Relaxed structures from a DFT study of a free-standing (0001) film of 7 cation layers cut from α (corundum, R-3c) Al2O3; indexed on a 4.8 × 4.8 × 13.0 Å cell, 2×2 cell, bare, doped with 1 In for Al per 78 Å² cell

They can include metastable forms, forms that only their symmetry keeps from distorting, and reference structures, such as a clean host or a free molecule. Many lattices were held, and may come from another functional. Learned potentials proposed many of the starting structures, and made any amorphous part.

A film (55 Al, 1 In and 84 O atoms), relaxed in r2SCAN+rVV10:
140
Lattice="9.4992 0 0 4.7496 8.2266 0 0 0 27.7" pbc="T T F"
Al 7.122 4.111 6.997
Al 11.871 4.111 6.996
Al 9.497 8.224 6.997
Al 14.246 8.224 6.997
O 1.678 0.037 7.141
O 6.428 0.037 7.141
O 3.872 1.433 7.141
O 8.622 1.433 7.141
O 1.566 2.635 7.141
O 6.316 2.635 7.141
O 4.053 4.151 7.141
O 8.803 4.151 7.141
O 6.247 5.546 7.141
O 10.997 5.546 7.141
O 3.941 6.749 7.141
O 8.691 6.749 7.141
Al 4.747 2.74 8.017
Al 9.497 2.74 8.017
Al 7.122 6.853 8.017
Al 11.871 6.853 8.017
Al 2.372 1.369 8.281
Al 7.122 1.369 8.281
Al 4.747 5.482 8.281
Al 9.497 5.482 8.281
O 5.484 1.459 9.287
O 10.234 1.459 9.287
O 3.269 2.742 9.287
O 8.019 2.742 9.287
O 5.487 4.018 9.287
O 10.237 4.018 9.287
O 7.858 5.572 9.287
O 12.608 5.572 9.287
O 5.644 6.855 9.287
O 10.394 6.855 9.287
O 7.862 8.131 9.287
O 12.612 8.131 9.287
Al 7.121 4.111 10.169
Al 11.871 4.111 10.169
Al 9.497 8.224 10.169
Al 14.246 8.224 10.169
Al 4.746 2.739 10.611
Al 9.496 2.74 10.611
Al 7.122 6.853 10.612
Al 11.872 6.853 10.611
O 4.023 1.26 11.465
O 8.774 1.261 11.464
O 6.388 2.853 11.464
O 11.138 2.852 11.465
O 3.828 4.105 11.465
O 8.577 4.106 11.466
O 6.398 5.375 11.465
O 11.148 5.375 11.465
O 8.763 6.966 11.465
O 13.514 6.965 11.465
O 6.203 8.218 11.465
O 10.952 8.218 11.464
Al 2.371 1.368 12.299
Al 7.121 1.368 12.295
Al 4.747 5.482 12.299
Al 9.496 5.482 12.299
Al 7.122 4.113 12.793
Al 11.871 4.111 12.791
Al 4.748 8.222 12.793
Al 9.494 8.223 12.793
O 3.097 0.108 13.629
O 7.848 0.11 13.621
O 0.919 1.367 13.624
O 5.668 1.368 13.621
O 3.098 2.626 13.622
O 7.848 2.627 13.621
O 5.475 4.224 13.624
O 10.222 4.224 13.622
O 3.294 5.482 13.622
O 8.041 5.484 13.629
O 5.475 6.74 13.629
O 10.221 6.741 13.624
Al 4.747 2.739 14.451
Al 9.496 2.74 14.451
Al 7.121 6.852 14.474
Al 11.871 6.853 14.451
Al 7.121 1.368 14.947
Al 2.371 1.365 14.951
Al 4.749 5.483 14.951
Al 9.494 5.484 14.951
O 4.022 1.472 15.782
O 8.772 1.476 15.778
O 6.202 2.744 15.778
O 10.951 2.747 15.776
O 4.012 3.996 15.776
O 8.761 4 15.782
O 6.396 5.593 15.796
O 11.149 5.589 15.776
O 8.575 6.855 15.796
O 13.33 6.859 15.782
O 6.392 8.111 15.796
O 11.138 8.111 15.778
Al 7.118 4.112 16.634
Al 11.87 4.11 16.623
Al 4.749 8.226 16.635
Al 9.496 8.22 16.635
Al 4.745 2.738 17.07
Al 9.495 2.741 17.069
Al 7.121 6.853 17.125
Al 11.872 6.852 17.07
O 10.23 1.282 17.949
O 5.641 4.104 17.949
O 10.39 4.111 17.95
O 10.241 6.945 17.949
O 5.48 1.279 17.953
O 3.111 2.828 17.95
O 7.864 2.834 17.952
O 7.855 5.39 17.992
O 12.611 5.393 17.95
O 5.487 6.948 17.992
O 8.021 8.22 17.992
O 12.769 8.219 17.953
Al 2.367 1.379 18.968
Al 7.121 1.368 18.952
Al 4.739 5.473 18.968
Al 9.507 5.48 18.968
Al 4.762 0.009 19.225
Al 9.478 0.006 19.225
Al 7.123 4.091 19.224
Al 11.871 4.111 19.208
O 6.342 0.11 20.087
O 3.868 1.295 20.124
O 8.6 1.322 20.087
O 1.676 2.729 20.094
O 6.421 2.673 20.087
O 3.916 4.2 20.094
O 8.684 4.222 20.124
O 11.021 5.404 20.094
O 4.062 6.815 20.124
O 1.474 0.262 20.163
Al 4.744 2.74 20.234
Al 9.498 2.741 20.234
O 6.154 5.258 20.163
O 8.986 6.812 20.163
Al 11.871 6.851 20.234
In 7.121 6.853 20.704

A film (55 Al, 1 In and 84 O atoms), relaxed in r2SCAN+rVV10:
140
Lattice="9.4992 0 0 4.7496 8.2266 0 0 0 27.4" pbc="T T F"
Al 7.116 4.109 7.016
Al 11.865 4.109 7.018
Al 9.491 8.222 7.017
Al 14.241 8.222 7.018
O 1.673 0.036 7.161
O 6.423 0.036 7.161
O 3.867 1.431 7.161
O 8.616 1.431 7.16
O 1.561 2.633 7.16
O 6.311 2.633 7.16
O 4.047 4.149 7.16
O 8.797 4.149 7.16
O 6.242 5.545 7.16
O 10.991 5.545 7.161
O 3.936 6.747 7.161
O 8.686 6.747 7.16
Al 4.742 2.738 8.036
Al 9.491 2.738 8.036
Al 7.117 6.851 8.036
Al 11.866 6.851 8.037
Al 2.367 1.367 8.301
Al 7.117 1.367 8.3
Al 4.742 5.48 8.3
Al 9.492 5.48 8.3
O 5.479 1.458 9.306
O 10.229 1.458 9.306
O 3.265 2.741 9.306
O 8.015 2.74 9.305
O 5.483 4.017 9.305
O 10.234 4.016 9.305
O 7.855 5.571 9.305
O 12.604 5.571 9.307
O 5.64 6.854 9.306
O 10.39 6.854 9.306
O 7.859 8.13 9.306
O 12.608 8.13 9.306
Al 7.118 4.11 10.186
Al 11.867 4.109 10.189
Al 9.493 8.223 10.189
Al 14.243 8.223 10.189
Al 4.743 2.738 10.63
Al 9.494 2.738 10.63
Al 7.119 6.853 10.63
Al 11.868 6.852 10.631
O 4.02 1.261 11.485
O 8.771 1.26 11.484
O 6.385 2.851 11.481
O 11.135 2.851 11.486
O 3.825 4.104 11.484
O 8.575 4.104 11.481
O 6.396 5.374 11.481
O 11.145 5.373 11.484
O 8.76 6.966 11.484
O 13.511 6.965 11.484
O 6.201 8.218 11.486
O 10.949 8.218 11.484
Al 2.369 1.368 12.321
Al 7.119 1.369 12.314
Al 4.745 5.481 12.314
Al 9.493 5.48 12.314
Al 7.119 4.11 12.807
Al 11.869 4.111 12.813
Al 9.494 8.223 12.813
Al 14.243 8.224 12.813
O 3.097 0.112 13.647
O 7.842 0.107 13.641
O 0.918 1.366 13.647
O 5.662 1.369 13.645
O 3.094 2.627 13.647
O 7.843 2.627 13.636
O 5.473 4.225 13.637
O 10.222 4.219 13.645
O 3.291 5.486 13.641
O 8.041 5.479 13.636
O 5.473 6.743 13.645
O 10.224 6.738 13.641
Al 4.74 2.746 14.475
Al 9.491 2.733 14.475
Al 7.127 6.853 14.474
Al 11.869 6.852 14.479
Al 2.37 1.368 14.979
Al 7.113 1.366 14.962
Al 4.746 5.488 14.962
Al 9.499 5.477 14.962
O 4.02 1.478 15.819
O 8.757 1.475 15.784
O 6.2 2.745 15.798
O 10.949 2.743 15.819
O 4.019 4.01 15.785
O 8.762 3.997 15.799
O 6.396 5.59 15.799
O 11.146 5.588 15.809
O 8.582 6.846 15.784
O 13.325 6.859 15.808
O 6.389 8.11 15.819
O 11.135 8.111 15.809
Al 7.119 4.11 16.646
Al 9.478 0.001 16.66
Al 2.381 4.123 16.661
Al 9.499 8.208 16.66
Al 4.768 2.754 17.096
Al 9.47 2.752 17.096
Al 7.121 6.825 17.096
Al 11.869 6.853 17.112
O 10.092 1.255 17.949
O 3.161 2.965 17.95
O 8.107 8.112 17.949
O 5.465 1.285 18.013
O 7.84 2.834 17.967
O 5.653 4.125 17.968
O 10.393 4.09 18.013
O 7.865 5.373 17.967
O 12.606 5.421 18.005
O 10.261 6.931 18.004
O 5.5 6.956 18.013
O 12.741 8.206 18.004
In 2.37 1.368 19.028
Al 7.127 1.377 18.989
Al 4.748 5.471 18.99
Al 9.483 5.484 18.99
Al 7.119 4.111 19.225
Al 11.86 4.16 19.293
Al 9.541 8.207 19.292
Al 14.206 8.192 19.292
O 8.633 1.325 20.136
O 6.461 2.711 20.134
O 3.95 4.194 20.138
O 8.661 4.24 20.135
O 6.236 5.381 20.135
O 8.775 6.814 20.137
O 6.354 0.111 20.151
O 10.966 5.448 20.151
O 4.038 6.773 20.152
O 4.017 1.259 20.337
O 11.14 2.85 20.338
Al 11.869 6.853 20.293
O 6.201 8.223 20.337
Al 4.797 2.753 20.384
Al 9.456 2.779 20.384
Al 7.104 6.8 20.384

A film (55 Al, 1 In and 84 O atoms), relaxed in r2SCAN+rVV10:
140
Lattice="9.4992 0 0 4.7496 8.2266 0 0 0 27.3" pbc="T T F"
Al 4.746 0.002 6.998
Al 9.49 0.001 6.996
Al 2.375 4.11 6.996
Al 7.123 4.12 6.996
O 1.671 0.042 7.141
O 6.428 0.043 7.135
O 3.869 1.437 7.135
O 8.62 1.44 7.137
O 1.564 2.638 7.137
O 6.318 2.644 7.141
O 4.056 4.156 7.133
O 8.804 4.154 7.137
O 10.998 5.545 7.141
O 6.243 5.553 7.133
O 3.94 6.748 7.133
O 8.691 6.751 7.134
Al 4.746 2.744 8.008
Al 9.496 2.744 8.011
Al 7.121 6.856 8.008
Al 11.871 6.857 8.008
Al 2.371 1.373 8.278
Al 7.121 1.373 8.278
Al 4.746 5.486 8.275
Al 9.496 5.486 8.278
O 5.477 1.468 9.275
O 10.237 1.465 9.289
O 8.018 2.741 9.289
O 3.26 2.765 9.268
O 5.483 4.025 9.289
O 10.233 4.024 9.289
O 7.846 5.56 9.268
O 12.612 5.578 9.289
O 5.643 6.855 9.289
O 10.401 6.861 9.275
O 7.86 8.128 9.275
O 12.632 8.133 9.268
Al 0.002 0.001 10.169
Al 4.746 0.001 10.166
Al 7.118 4.111 10.17
Al 11.869 4.12 10.169
Al 9.496 2.744 10.6
Al 4.739 2.756 10.599
Al 7.114 6.845 10.599
Al 11.885 6.857 10.599
O 6.273 0.041 11.397
O 3.948 1.304 11.397
O 8.766 6.886 11.397
O 8.79 1.268 11.469
O 6.384 2.866 11.471
O 11.127 2.87 11.469
O 3.829 4.112 11.48
O 8.571 4.093 11.469
O 6.395 5.378 11.48
O 11.158 5.377 11.471
O 13.514 6.967 11.48
O 6.196 8.214 11.471
Al 2.32 1.39 12.296
Al 7.161 1.408 12.296
Al 9.507 5.433 12.296
Al 4.746 5.486 12.316
Al 2.379 4.109 12.807
Al 7.122 4.124 12.807
Al 14.237 8.224 12.807
In 4.746 0.001 12.951
O 7.833 0.115 13.645
O 0.873 1.389 13.643
O 3.105 2.617 13.645
O 7.884 2.662 13.644
O 10.231 4.18 13.644
O 8.052 5.498 13.645
O 2.886 0.117 13.699
O 5.776 1.555 13.699
O 5.484 4.251 13.662
O 3.308 5.464 13.662
O 10.326 6.559 13.699
O 5.447 6.742 13.662
Al 9.496 2.744 14.484
Al 4.739 2.797 14.513
Al 7.079 6.823 14.513
Al 11.921 6.837 14.513
Al 2.336 1.368 14.991
Al 7.136 1.405 14.991
Al 4.746 5.486 14.979
Al 9.518 5.457 14.992
O 4.025 1.474 15.799
O 8.771 1.482 15.831
O 10.951 2.746 15.831
O 4.018 4.005 15.829
O 8.766 4.002 15.831
O 6.394 5.594 15.829
O 8.581 6.866 15.799
O 13.328 6.857 15.829
O 11.133 8.116 15.799
O 6.212 2.77 15.859
O 11.161 5.574 15.859
O 6.366 8.112 15.859
Al 4.747 0.001 16.672
Al 9.484 0.002 16.693
Al 2.377 4.103 16.693
Al 7.128 4.124 16.693
Al 4.761 2.744 17.128
Al 9.497 2.743 17.122
Al 11.865 6.844 17.128
Al 7.114 6.868 17.128
O 3.272 0.003 17.999
O 5.486 1.277 17.999
O 10.228 1.285 18.016
O 3.119 2.834 18.003
O 7.868 2.839 18.016
O 5.644 4.117 18.02
O 10.394 4.105 18.016
O 3.113 5.393 18.02
O 7.857 5.401 18.003
O 5.484 6.946 18.02
O 10.233 6.949 17.999
O 12.764 8.221 18.003
Al 2.373 1.372 19.011
Al 7.123 1.371 19.011
Al 4.747 5.485 19.024
Al 9.496 5.485 19.012
Al 4.747 0 19.269
Al 7.12 4.114 19.284
Al 11.873 4.116 19.284
Al 4.748 8.225 19.284
O 6.315 0.103 20.147
O 3.874 1.307 20.147
O 8.802 6.818 20.147
O 1.57 0.106 20.154
O 8.62 1.305 20.153
O 1.681 2.702 20.154
O 6.427 2.7 20.155
O 3.941 4.217 20.164
O 8.691 4.221 20.154
O 6.249 5.421 20.164
O 10.994 5.423 20.155
O 4.052 6.818 20.164
Al 4.747 2.742 20.304
Al 9.497 2.743 20.277
Al 7.123 6.856 20.304
Al 11.871 6.856 20.304
